First-principles data

* Sn3CdMgSe5 [Cm]: PET-MAD-S 1.6 (machine-learned potential) arithmetic mean of the Voigt and Reuss shear moduli 9.82 GPa, Young's modulus E in the Hill approximation 27.35 GPa, ν (Hill average) 0.393, polycrystalline longitudinal elastic wave velocity vl 3.099 km s⁻¹, vt (polycrystal) 1.301 km s⁻¹, θD from elastic constants 149.0 K
* B2NP [P-6m2, hexagonal], at 3 gigapascals: GFN1-xTB (tight binding) (remark: doubtful) hole eff. mass (directional harmonic avg.) 0.206 m_e
* monoclinic CoGe: DFT-LDA D(E) averaged from about 0.2 eV below to about 0.2 eV above EF 0.528 states/eV per atom
* WCo2Al [P4/mmm, tetragonal], with the lattice vectors of NbCo2Al: GGA-PBE ⟨dNN⟩ 2.536 Å, average nearest-neighbor distance at the 12-coordinate W site 2.701 Å
* InAl3O6 [Cm, monoclinic]: r²SCAN hole eff. mass (directional harmonic avg.) 2.974 m_e
* YLuO3 [P3m1], -3% biaxial strain in the (0001) plane, other dimensions held: r²SCAN (remark: doubtful) electron effective mass 0.81 m_e
* GaAlO3 [R3c, rhombohedral]: PBE+D3 electron effective mass 0.32 m_e
* MoO3, nanosheet, in-plane εxx = εyy = -1.5%: GGA-PBE CBM depth below vacuum 6.8 eV